- ZrO2 (zirconium oxide) [P4_2/nmc], Zn_Zr defect: HSE06 hybrid DFT (remark: this charge state isn't settled) nearest-neighbour Zn–O distance, charge state +4 1.92 Å, Zn off-site displacement, q = +4 0.75 Å, nearest-neighbour Zn–O distance, charge state 0 1.96 Å, Zn off-site displacement, q = 0 0.34 Å, nearest-neighbour Zn–O distance, charge state -2 2.03 Å, Zn off-site displacement, q = -2 0.01 Å
- YAG (Y3Al5O12) [Ia-3d], Zn on Y's site: r2SCAN meta-GGA nearest-neighbour Zn–O distance, charge state 0 2.06 Å, Zn off-site displacement, q = 0 0.55 Å
- α-quartz germanium oxide [P3_121], Zn_i defect: HSE06 hybrid DFT nearest-neighbour Zn–O distance, charge state +2 1.99 Å, nearest-neighbour Zn–O distance, charge state 0 1.82 Å
- A-lanthanum(III) oxide, Zn_i defect: DD-RSH-CAM nearest-neighbour Zn–O distance, charge state +2 1.95 Å, nearest-neighbour Zn–O distance, charge state 0 2.50 Å, nearest-neighbour Zn–O distance, charge state -1 2.02 Å, nearest-neighbour Zn–O distance, charge state -3 2.07 Å, nearest-neighbour Zn–O distance, charge state -4 2.10 Å